Simulation summary

Task: estimate the DFT (r2SCAN) result for the H<sub>i</sub>-H<sub>i</sub> complex in c-BN (charge 0, atom: B with 4 N at 1.54 to 1.61 Å, 1.6 Å from the defect).
Answer: Bader charge of B (ground state) 2.19 e and change in the Bader charge of B (from the perfect crystal) 0.00 e

Q: What does ωB97M-V//ωB97X-D3(BJ) give for IrCl3Br⁻(g) → IrCl2Br(g) + Cl⁻(g) (remark: not checked against measurements)?
A: The dissociation energy at 0 K is 3.26 eV.

Q: What does ωB97M-V//ωB97X-D3(BJ) give for the gas-phase dissociation As(SH)3 → As(SH)2 + SH (remark: not checked against measurements)?
A: The bond dissociation energy at 0 K is 2.44 eV.

Q: What does rev-vdW-DF2 give for an individual Ag adatom on a bare (-111)-oriented monoclinic HfO<sub>2</sub> substrate (unreacted with the surface) (remark: the same calculation in r2SCAN+rVV10 missed its lab check)?
A: The binding energy against the free atom (positive if bound) is 0.69 eV.

Task: estimate the rev-vdW-DF2//r2SCAN+rVV10 result for initially bare TiN(100), after adsorbing 16.8 Cl per nm² (0.71 nm² cell) (remark: a rebuilt layer, which a real surface needn't reach; the slab may be too thin).
Answer: work function 6.27 eV and change in work function from the unmodified surface 3.08 eV

Task: estimate the ωB97M-V without VV10//ωB97X-D3(BJ) result for gaseous SnMe2F2 (name: difluorodimethyltin) (remark: not checked against measurements).
Answer: mean static electronic polarizability 9.23 Å³

Task: estimate the DFT (PBEsol) result for Ga2 Y1 in P6/mmm (r2SCAN structure) (remark: the lattice has imaginary phonons at 295 K in one or more functionals).
Answer: ballistic conductance per area (across the (0001) plane) 0.432 ×10¹⁵ S/m², ballistic conductance per area (across the (10-10) plane) 0.522 ×10¹⁵ S/m², ballistic conductance per area (across the (11-20) plane) 0.523 ×10¹⁵ S/m² and ballistic conductance per area (across the (10-11) plane) 0.509 ×10¹⁵ S/m²

Q: What does RPBE//rev-vdW-DF2 give for Cl–H bond scission of HCl* to Cl* + H* over the Hf/N termination of HfN(100) (remark: probably too high; no saddle, as the path falls straight to the products; a reactant or product has no intact minimum)?
A: The energy of the proposed path's top relative to the gas-phase reactant is -0.01 eV.

Q: What does HSE06 on r2SCAN geometries give for an O atom (neighbours Ga at 1.84 Å (which has 3 O), Zn at 1.84 Å (3 O), In at 2.07 Å (5 O); 2.57 Å from the defect) at an O vacancy holding one H (charge +1; as H on metal; the missing O was bonded to 1 Ga and 3 Zn; nearest metals Ga at 1.7 Å, Zn at 2.0 Å, Zn at 2.3 Å, Zn at 2.6 Å and Ga at 3.8 Å) in amorphous InGaZnO4 of low density (4.75 g/cm³) (remark: such values missed their lab check; a learned potential made the glass)?
A: The quadrupole coupling C_Q of ¹⁷O is 4.23 MHz and the field-gradient asymmetry η is 0.34.

Q: What does PBEsol on HSE06 geometries give for the H<sub>i</sub>-H<sub>i</sub> complex in rock-salt MgO (charge -1, spin 1/2, about D2h symmetry, nucleus: Mg with 6 O at 2.05 to 2.12 Å, 3.88 Å from the atom with the most spin, mean of 4 alike) (remark: this charge is never the stable one; the isotropic part lacks core polarization)?
A: The isotropic ²⁵Mg hyperfine coupling a is -0.80 MHz and the axial ²⁵Mg hyperfine coupling b (A∥ = a + 2b) is -0.10 MHz.

Q: What does DD-PBE0 on HSE06 geometries give for the v<sub>O</sub>-v<sub>Si</sub> complex in hafnon (HfSiO<sub>4</sub>) (charge -1, spin 1/2, about C1 symmetry) (remark: this charge is never the stable one)?
A: The net spin on all the Hf atoms is -0.01 electrons, the net spin on all the O atoms is 1.00 electrons and the net spin on all the Si atoms is 0.01 electrons.

Task: estimate the transition-state theory on ωB97M(2)//PBE0-D3(BJ) result for the gas-phase reaction WHF5 → WF4 + HF (remark: not checked against measurements).
Answer: log10 of the high-pressure rate constant in s⁻¹ (200 °C) -1.9, log10 of the high-pressure rate constant in s⁻¹ (300 °C) 0.9 and log10 of the high-pressure rate constant in s⁻¹ (400 °C) 2.8

Task: estimate the optB88-vdW//rev-vdW-DF2 result for surface-bound NO on the (111) facet of molybdenum (1.2 nm² cell) (remark: the surface itself rearranges; at best metastable in rev-vdW-DF2).
Answer: mean adsorption energy per adsorbate (negative if bound) (11.6 per nm²) -2.93 eV and mean adsorption energy per adsorbate (negative if bound) (15.0 per nm²) -2.69 eV

Task: estimate the harmonic transition-state theory on RPBE//rev-vdW-DF2 result for the reaction cyclo[CH(SiI3)CHCHCHCH]* → cyclo[CH(SiI2)CHCHCHCH]* + I* on Si-terminated hexagonal MoSi2(10-11).
Answer: log10 of the forward rate constant in s⁻¹ (200 °C) 5.6, log10 of the forward rate constant in s⁻¹ (300 °C) 6.8, log10 of the forward rate constant in s⁻¹ (400 °C) 7.7 and log10 of the reaction probability per collision from the gas (300 °C) -12.6

Q: What does transition-state theory on ωB97M-V//r2SCAN+rVV10 give for the reaction O-H* + SnCl4 → O-SnCl3* + HCl on dried a-SiO<sub>2</sub> with strained, exposed Si sites and 1.4 free OH/nm² (1.45 nm² cell, gas at 10 Pa) (remark: r2SCAN+rVV10 missed its lab check on sticking probabilities; one patch of a glass that a learned potential made; the slab has a lower form; with estimated vibrations)?
A: The log10 of the rate constant of the reaction from the adsorbed state in s⁻¹ (250 °C) is 1.9.

Q: What does optB88-vdW//rev-vdW-DF2 give for the surface reaction CH<sub>3</sub>CCHC(CH<sub>3</sub>)O_ads → CH<sub>3</sub>CCHCCH<sub>3</sub>_ads + O_ads on NiAl(110), Al/Ni termination (remark: not checked against measurements)?
A: The reaction energy (each species adsorbed separately) is -0.38 eV.